crystal, case, functional, A(¹³C) principal value (smallest in magnitude) [MHz], ¹³C hyperfine principal value A2 (intermediate in magnitude) [MHz], ¹³C hyperfine tensor eigenvalue with the largest absolute value [MHz], part of the ¹³C hyperfine constant a_iso due to core-electron spin polarization [MHz]
diamond (carbon), "substitutional N dopant next to a substitutional Ge dopant, charge 0, spin 1/2, about Cs symmetry, nucleus: C with 4 C at 1.53 to 1.54 Å, 3.72 Å from the atom with the most spin, mean of 2 alike", hybrid DFT (HSE06), 12.0, 12.2, 15.8, -0.77
4H-silicon carbide, "substitutional Ti impurity at the Si site next to a substitutional N impurity at the C site, 4H polytype, charge 0, spin 1/2, on the hexagonal site of C and the quasi-cubic site of Si, about Cs symmetry, nucleus: C with 3 Si at 1.85 Å and 1 Ti at 2.13 Å, 2.13 Å from the atom with the most spin", hybrid DFT (HSE06), -14.0, -15.0, -17.1, 1.30